Crystal & Symmetry & System & Functional & Remark & E_f [eV] \\
\hline
Tl2PbHfSe4 & C2/c & neutral Pb on the Tl site, 32 atoms per supercell, pure elements as reference & SevenNet-l3i5 (machine-learned potential) & - & 0.2 \\
Ca2Pd3Bi & R-3m & neutral Pd on the Bi site, 24 atoms per supercell, pure elements as reference & mBEEF & doubtful: it includes the strain energy of another functional's geometry & -0.2 \\
MgLaSb2 & P4/nmm & neutral vacant Sb site (4-fold site), 32 atoms per supercell, pure elements as reference & r2SCAN+SOC & doubtful: it includes the strain energy of another functional's geometry & 2.9 \\
MgScZr2 & Pmm2 & neutral vacant Zr site (next to 2 Mg, 4 Sc and 6 Zr), 32 atoms per supercell, pure elements as reference & hybrid DFT (HSE06) & doubtful: it includes the strain energy of another functional's geometry & 2.6 \\
YTe2 & P4/nmm & neutral vacant Te site (5-fold site), 24-atom cell, Y-rich growth conditions & vdW-DF-C09 & doubtful: it includes the strain energy of another functional's geometry & 1.9 \\
Zr4CuN2 & P21/m & neutral Zr vacancy (3-fold site), 28-atom cell, from the pure elements & DFT (PBEsol) & - & 3.9 \\
MgLa2Zn3Al4 & P-4m2 & neutral Mg on the Al site (site 2 of 3), 30 atoms per supercell, pure elements as reference & optPBE-vdW & doubtful: it includes the strain energy of another functional's geometry & 0.4 \\
In7AlP4As4 & Pm & neutral In vacancy (site 7 of 7), 32-atom cell, from the pure elements & MACE-MPA-0 (machine-learned potential) & - & 2.6 \\
MoVS3Te & P-6m2 & neutral S on the Te site, 36 atoms per supercell, pure elements as reference & SevenNet-l3i5 (machine-learned potential) & doubtful: it includes the strain energy of another functional's geometry & -1.3 \\
Sc3Cu2Zn & P-3m1 & neutral vacant Cu site (site 3 of 3), 36 atoms per supercell, pure elements as reference & hybrid DFT (HSE06) & doubtful: it includes the strain energy of another functional's geometry & 1.4 \\
Ba2AuGa3Ge4 & P-4m2 & neutral vacant Ga site (5-fold site), 30 atoms per supercell, pure elements as reference & DFT (PBEsol) & - & 1.1 \\
La4B2N5 & C2/m & neutral vacant B site, 33 atoms per supercell, pure elements as reference & optB88-vdW & doubtful: it includes the strain energy of another functional's geometry & 3.4 \\
Ti4NbCN4 & R3m & neutral vacant Ti site (site 3 of 4), 40 atoms per supercell, pure elements as reference & PET-OMat-S (machine-learned potential) & - & 3.0 \\
InSb2Se3 & P-3m1 & neutral native Sb interstitial, 48 atoms per supercell, pure elements as reference & HSE06+D3(BJ) & doubtful: it includes the strain energy of another functional's geometry & 2.3 \\
CrPd2O6 & - & neutral vacant O site (next to 1 Cr and 2 Pd) in a sheet, 27 atoms per supercell, pure elements as reference & DFT (PBEsol) & doubtful: the run may have ended in a false, metastable or unconverged electronic or spin state & 1.8 \\
Cd3SeTe2 & P2 & neutral Se-on-Te antisite (site 1 of 3), 24-atom cell, from the pure elements & DFT (PBEsol) & doubtful: it relaxed to a cell whose proportions differ from the given one's by over 8% & -0.3 \\
Ir3Co & Pmmm & neutral vacant Ir site (next to 2 Co and 10 Ir), 32-atom cell, Ir-rich growth conditions & r2SCAN+rVV10 & doubtful: it includes the strain energy of another functional's geometry & 2.2 \\
Zr2GaSb3 & P-4m2 & neutral Zr on the Sb site (9-fold site), 24 atoms per supercell, pure elements as reference & DFT (r2SCAN) & - & 2.6 \\
CaRu6P4 & P-6m2 & neutral vacant P site (9-fold site), 33 atoms per supercell, pure elements as reference & DFT (PBEsol) & - & 5.5 \\
In5Ga2As3Sb4 & Cm & neutral vacant As site (next to 4 In), 42 atoms per supercell, pure elements as reference & DFT-LDA & doubtful: it includes the strain energy of another functional's geometry & 2.3 \\
VCdI4 & - & neutral vacant vanadium site in a sheet, 36 atoms per supercell, pure elements as reference & WC & doubtful: it includes the strain energy of another functional's geometry & 0.9 \\
Mg2Zn3S4Te & Cm & neutral vacant Mg site (3-fold site), 30 atoms per supercell, pure elements as reference & N12 & doubtful: it includes the strain energy of another functional's geometry & 3.8 \\
CuZnF5 & C2/c & neutral F vacancy (site 1 of 3), 28-atom cell, from the pure elements & hybrid DFT (HSE06) & not the ground state; doubtful: it includes the strain energy of another functional's geometry & 1.7 \\
Hf2GeAs3 & P-4m2 & neutral vacant As site (5-fold site), 24 atoms per supercell, pure elements as reference & PET-OMat-S (machine-learned potential) & - & 2.3 \\